Q: What does GGA-PBEsol give for Ta substituting for Hf (site 1 of 2) in Hf3ZrC4 [P4/mmm] (1 in 12)?
A: The substitution energy is 0.29 eV.